{"compound": "the gas-phase dissociative ionization e⁻ + Mo(O)Et → MoEt⁺ (rearranged) + O + 2 e⁻", "method": "ωB97M-V//ωB97X-D3(BJ)", "remark": "not checked against measurements", "0 K thermochemical limit for the reaction [eV]": 12.54}
{"compound": "Ga vacancy decorated with 2 H near the a-Al2O3/a-InGa3Zn2O8 heterointerface", "system": "2.2 Å into the amorphous InGa3Zn2O8 from interface 1", "method": "HISS", "remark": "one site in one model; shallow levels aren't counted; includes a wider rearrangement of the stack", "preferred charge state for a Fermi level at the valence band top of amorphous InGa3Zn2O8 [e]": 3, "thermodynamically stable charge state for EF at the a-InGa3Zn2O8 CBM [e]": -1}
{"compound": "the aqueous cleavage of the Si-Si bond of SiH2(OH)-SiF3 (a cluster model of silicon) by water", "system": "3 further explicit waters, in pure water, associative path", "method": "PBE0-D3(BJ)/SMD//B3LYP-D4", "remark": "this method missed its lab check", "Gibbs free energy of activation ΔG‡ at 25 °C for the greatest climb from the reactants or any previously reached minimum [kJ mol⁻¹]": 52.8, "log10 of the Eyring rate constant per bond (s⁻¹) in pure water at 25 °C": 3.5}
{"compound": "unsupported (001) nanosheet comprising 6 cationic layers of t-ZrO2 (P42/nmc)", "system": "indexed on a 3.6 × 3.6 × 5.2 Å cell, with 1 NH3 taken up on each face per 26 Å² cell", "method": "r2SCAN+rVV10", "remark": "not checked against measurements; the film left that phase as it relaxed, and what it became depends on the search", "excess stress per surface in the direction of the 5.08 Å cell edge (positive values tensile) [N/m]": -0.15, "surface excess stress per side of the slab, at right angles to the 5.08 Å cell axis (negative if compressive) [N/m]": -0.88, "magnitude of the excess stress σxy per face (x along the 5.08 Å cell edge) [N/m]": 1.86}
{"compound": "β-Si3N4", "system": "O–P complex (O_N–P_Si), charge +1, spin 1/2, on the N site with 3 Si at a mean 1.73 Å, about Cs symmetry, nucleus: N with 1 P at 1.66 Å and 2 Si at 1.78 to 1.79 Å, 1.66 Å from the atom with the most spin, mean of 2 alike", "method": "r2SCAN on HSE06 geometries", "remark": "this charge is never the stable one", "¹⁴N nuclear quadrupole coupling constant [MHz]": -2.65, "N↑ − N↓ in the atom's Voronoi cell [electrons]": 0.098}
{"compound": "a-In–Ga–Zn–O with cation ratio In:Ga:Zn = 4:2:3", "system": "In atom (bonded to 5 O and 1 H; to 6 O without the defect; 2.23 Å from the defect) at an O vacancy holding one H (charge -1; as H on metal; the missing O was bonded to 3 In and 1 Zn; nearest metals In at 2.2 Å, In at 2.2 Å, Zn at 2.3 Å, In at 2.3 Å and Ga at 3.2 Å)", "method": "HSE06 on r2SCAN geometries", "remark": "such values missed their lab check, which had only other elements; a learned potential made the glass; it may ionize in a larger cell; metals trap two of the electrons, and in HSE06 such forms are almost never as stable as charge +1", "C_Q (e²qQ/h) of ¹¹⁵In [MHz]": 277}
{"compound": "MoI2 adsorbed on the Mo (110) facet", "method": "rev-vdW-DF2", "remark": "this method missed its lab check; a bond is so stretched that an adsorbate may be little more than its pieces; some starts fell apart, so it may be short-lived", "formation energy with Mo(s), HI(g) and H2(g) as reference states [eV]": -4.01}
{"compound": "cyclo[C(C(CH)(CH3))CHCHC(CH2)CHCH] adsorbed on Ru(10-11)", "method": "rev-vdW-DF2", "total net Bader charge summed over the adsorbate atoms [e]": -0.90, "work-function difference between the surface with and without the adsorbate, one adsorbate per 1.59 nm² [eV]": -0.79, "wavenumber of the stiffest harmonic adsorbate mode [1/cm]": 3088}
{"compound": "gaseous ZrCl(NMe2)2⁻", "system": "singlet, anion of: chlorobis(dimethylamido)zirconium", "method": "r2SCAN-D4//ωB97X-D3(BJ)", "electronic energy of the triplet state with respect to the singlet state [eV]": 0.13}
{"compound": "amorphous SiO2 surface with an OH density of 4.1 nm⁻²", "system": "reaction O-H* + TaCl5 → O-TaCl4* + HCl, 1.45 nm² cell", "method": "r2SCAN+rVV10", "remark": "this method missed its lab check on barriers; a lower path may exist; one patch of a glass that a learned potential made; the saddle may be that of another motion; the slab has a lower form", "ETS − EIS, with the adsorbed state as initial state (IS) [eV]": 0.80, "ETS relative to the separated reactants [eV]": -0.42}
{"compound": "free-standing Hf0.5Zr0.5O2 slab (parent phase: monoclinic P21/c, orientation: (-111), cation layers: 5)", "system": "Hf and Zr in alternate planes, with 4 H2O taken up on each face per 44 Å² cell", "method": "r2SCAN+rVV10", "remark": "not checked against measurements; some molecules are loosely bound and turn easily; sensitive to the arrangement of H", "mean cation q_Bader (cation layer 1 from the higher-E_vac face) [e]": 2.67, "mean cation q_Bader (cation layer 2 from the higher-E_vac face) [e]": 2.67, "mean cation q_Bader (cation layer 3 from the higher-E_vac face) [e]": 2.67, "mean cation q_Bader (cation layer 4 from the higher-E_vac face) [e]": 2.67, "mean cation q_Bader (cation layer 5 from the higher-E_vac face) [e]": 2.67}
{"compound": "gas-phase reaction CH3CH(CH3)NC(CH3)NC(CH3)CH3 → CH3CHNC(CH3)NC(CH3)CH3 + CH3", "method": "optB88-vdW//PBE0-D3(BJ)", "remark": "not checked against measurements", "molar reaction enthalpy at 298 K [kJ mol⁻¹]": 283.6}
{"compound": "the aqueous cleavage of the Si-N bond of Si(OH)3-NHSiH3 (a cluster model of silicon nitride) by H2SO4", "system": "3 further explicit waters, etchant at 1 mol/L, its parts already together, associative path", "method": "ωB97M-V/SMD//B3LYP-D4", "remark": "this method missed its lab check; the change with temperature is unreliable; ωB97M-V's Si-N barriers are far below those from measured etch rates", "Gibbs free energy of activation ΔG‡ at 80 °C for the greatest climb from the reactants or any previously reached minimum [kJ mol⁻¹]": 41.0, "log10 of the per-bond transition state theory rate in s⁻¹ at 80 °C with 1 M preformed etchant complex": 6.8, "Gibbs free energy of activation ΔG‡ at 160 °C for the greatest climb from the reactants or any previously reached minimum [kJ mol⁻¹]": 58.6, "log10 of the per-bond transition state theory rate in s⁻¹ at 160 °C with 1 M preformed etchant complex": 5.9}
{"compound": "single Mo adatom on the Ta(110) surface alloy with 25 at.% Si in the outermost layer", "method": "r2SCAN+rVV10", "remark": "the added element's arrangement is assumed", "d(ad–Si), shortest, most stable site [Å]": 2.42, "Δz from the clean surface's topmost atom, at the most stable binding site [Å]": 1.31, "Bader charge at the most stable site [e]": -0.50, "absolute Hirshfeld spin moment of the adatom at its most stable site [Bohr magnetons]": 0.00}
{"compound": "amorphous oxide of In and Ga in the atomic ratio 1:2", "system": "In atom (bonded to 5 O; 3.28 Å from the defect) at an O vacancy holding two H (charge 0; as two H on metals; the missing O was bonded to 4 Ga; nearest metals Ga at 1.6 Å, Ga at 2.1 Å, Ga at 2.3 Å, Ga at 2.3 Å and Ga at 3.2 Å)", "method": "r²SCAN", "remark": "not checked against measurements; a learned potential made the glass; with the core hole its sign may differ", "In 1s binding energy shift without final-state effects, relative to the In average in the defect-free film [eV]": -0.19, "initial-state In 1s core-level binding energy shift relative to the same atom in the defect-free structure [eV]": -0.18}
{"compound": "L12 Rh3Nb", "system": "(001) top surface, current along [100], single crystal with fully diffuse surfaces", "method": "r2SCAN + a Boltzmann size-effect model", "remark": "not checked against measurements; its bulk resistivity comes from a calculation that missed its lab check", "ρ_film (5 nm, 295 K) [uOhm cm]": 17.7, "ρ_film (10 nm, 295 K) [uOhm cm]": 13.2, "ρ_film (20 nm, 295 K) [uOhm cm]": 10.8}